S5 Se5 Sn3 Ti2 (Cm) / PET-OMat-S+D3(BJ) (machine-learned potential) / volume: 22.4 A^3/atom
Cd3 S3 Sn2 Te2 (R3m) / DFT (PBEsol) / volume: 24.1 A^3/atom
intermetallic TiTa3Co7Cu (P3m1) / DFT (PBEsol) / magnetic moment: 0.19 μ_B/atom
Hf2Zr2Se7Te (Cm), +2% uniaxial strain along [001] / r2SCAN+D3(BJ) / distance from Zr to its farthest first-shell neighbor: 2.895 Å / average transverse strain: -0.374 %
intermetallic VMnNi2 (I4/mmm) / MACE-MPA-0 (machine-learned potential) (remark: without LO-TO splitting) / highest Γ-point phonon frequency: 271 cm^-1
intermetallic Pd2AgSn (P4/mmm) / MACE-MPA-0 (machine-learned potential) / c44: 44.96 GPa / ν_VRH: 0.363 / longitudinal sound speed in the polycrystalline material: 3.838 km s⁻¹ / transverse wave speed c_T in a polycrystalline solid: 1.780 km s⁻¹ / θ_D^el: 230.7 K
intermetallic Ti2FeNi9 (P4/mmm) / PET-OMat-S (machine-learned potential) / formation energy per atom: -0.33 eV/atom
Ag2CoNiAl4 (P4mm) / rVV10 / magnetic moment: 0.07 μ_B/atom
intermetallic LaZn2GaAl (Imm2), at 2 GPa / DFT (PBEsol) / DOS near E_F (about ±0.2 eV): 0.287 states/eV per atom
intermetallic TiWAl10 (P312), (0001) biaxial strain, ε_∥ = +1.5%, ε_⊥ = 0 / SCAN+rVV10 (remark: doubtful) / magnetic moment: 0.11 μ_B/atom
Br2 Ga1 I1 (C2/m), at 4 GPa / PET-OMat-S+D3(BJ) (machine-learned potential) / volume: 29.7 A^3/atom
Sr3Hf2S7 (strontium hafnium sulfide) (I4/mmm) / SCAN+rVV10 / direction-averaged hole mass m_h (harmonic mean): 0.732 mₑ
SrCaCu2As2 (strontium calcium copper arsenide) (P-3m1), -1.5% uniaxial strain parallel to [0001] / PET-OMAD-S (machine-learned potential) / volume: 20.3 A^3/atom
K2PdS2 (potassium palladium sulfide) (Immm) / OFR2 / volume: 23.5 A^3/atom
CrCo2Ge (chromium cobalt germanide) (P4/mmm), biaxially strained by +0.8% in the (110) plane / DFT (PBEsol) / volume: 11.5 A^3/atom
TaVIr2 (I4mm) / r2SCAN meta-GGA / DOS near E_F (about ±0.4 eV): 0.891 states/eV per atom
Ti2CrRuN4 (titanium chromium ruthenium nitride) (P-6m2) / DFT (PBEsol) / DOS near E_F (about ±0.2 eV): 0.641 states/eV per atom
SnHfMoS6 (P3m1), at 4 GPa / rVV10 / theoretical energy gap: 0.00 eV
CsRb2Ag3As2 (cesium rubidium silver arsenide) (R-3m), biaxially strained by -3% in the (0001) plane / TASK / electron effective mass m*: 0.33 mₑ
intermetallic WRhNi2 (I4/mmm), biaxially strained by -1% in the (100) plane / WC (remark: doubtful: the average over energy may be far from the value at the Fermi level itself, and can even change the other way) / DOS near E_F (about ±0.2 eV): 0.717 states/eV per atom
Au1 O1 Se1 Y1 (Cmme) / DFT (PBEsol) / formation energy per atom: -1.96 eV/atom
tetramanganese nitride (Pm-3m), (110) biaxial strain, ε_∥ = +3%, ε_⊥ = 0 / DFT (PBEsol) (remark: doubtful) / theoretical energy gap: 0.00 eV
Hf3GeO8 (I-42m), on the lattice of Hf3SiO8 / DFT (PBEsol) / Hill shear modulus: 69.58 GPa / Young's modulus E in the Hill approximation: 190.8 GPa / c11: 435.9 GPa / c12: 218.3 GPa / c13: 138.8 GPa
Be2Ge2P3Bi (C2) / PET-MAD-S 1.6 (machine-learned potential) / volume: 19.7 A^3/atom